First-principles data

Task: estimate the r²SCAN result for Cr5 Ti1 in No. 12.
Answer: softest optical mode frequency at q = 0 (negative if unstable) 211.0 cm⁻¹

Task: estimate the r²SCAN result for Ba1 In2 O2 in No. 141.
Answer: softest optical mode frequency at q = 0 (negative if unstable) -296.1 cm⁻¹

Task: estimate the rVV10 result for gamma-germanium(II) telluride (+3% biaxial strain in the (001) plane, other dimensions held).
Answer: softest optical mode frequency at q = 0 (negative if unstable) 18.79 cm⁻¹

Task: estimate the HSE result for MgIn3O in Pm-3m.
Answer: softest optical mode frequency at q = 0 (negative if unstable) -159.0 cm⁻¹

Q: What does r²SCAN give for Pd2 Ti3 W1 in No. 65?
A: The softest optical mode frequency at q = 0 (negative if unstable) is 96.31 cm⁻¹.

Q: What does r²SCAN give for TaNb2Co2Mo in Cmmm (on the lattice of TaNb2W2Mo)?
A: The softest optical mode frequency at q = 0 (negative if unstable) is 47.80 cm⁻¹.

Task: estimate the r²SCAN result for Ga2 Ge1 Te1 in No. 122 (+3% biaxial strain in the (001) plane, other dimensions held).
Answer: softest optical mode frequency at q = 0 (negative if unstable) 64.49 cm⁻¹

Task: estimate the HSE result for Cd1 Hg1 S1 Se3 Zn2 in No. 8 (-1.5% biaxial strain in the (001) plane).
Answer: softest optical mode frequency at q = 0 (negative if unstable) 27.90 cm⁻¹

Task: estimate the MACE-MPA-0 (machine-learned potential) result for Ag4 In1 O8 Y3 in No. 166.
Answer: softest optical mode frequency at q = 0 (negative if unstable) 14.41 cm⁻¹

Q: What does PET-OMat-S (machine-learned potential) give for Hf2 O8 Sn1 Ti1 in No. 35?
A: The softest optical mode frequency at q = 0 (negative if unstable) is 79.79 cm⁻¹.

Task: estimate the GGA-PBEsol result for ditin trioxide (Sn₂O₃) in No. 14 (-0.75% biaxial strain in the (001) plane).
Answer: softest optical mode frequency at q = 0 (negative if unstable) 62.75 cm⁻¹, orientationally averaged electronic relative permittivity εr,∞ 6.680 and directionally averaged long-wavelength refractive index 2.585

Q: What does r²SCAN give for Li2 Lu2 S1 Te3 in No. 5?
A: The softest optical mode frequency at q = 0 (negative if unstable) is 46.79 cm⁻¹, the orientationally averaged electronic relative permittivity εr,∞ is 4.713 and the directionally averaged long-wavelength refractive index is 2.171.

Task: estimate the GGA-PBEsol result for Al6 As3 Ga1 P4 in No. 160 (-1% biaxial strain in the (11-20) plane).
Answer: softest optical mode frequency at q = 0 (negative if unstable) 43.48 cm⁻¹, orientationally averaged electronic relative permittivity εr,∞ 9.110 and directionally averaged long-wavelength refractive index 3.018

Q: What does PBEsol+D4 give for Cl2 I1 Li1 in No. 194?
A: The softest optical mode frequency at q = 0 (negative if unstable) is -34.04 cm⁻¹.

Task: estimate the MEAM (force field) result for D022 VPt3 in I4/mmm.
Answer: softest optical mode frequency at q = 0 (negative if unstable) 126.6 cm⁻¹

Task: estimate the GGA-PBEsol result for monteponite (cadmium monoxide) (-1.6% biaxial strain in the (001) plane).
Answer: softest optical mode frequency at q = 0 (negative if unstable) 206.5 cm⁻¹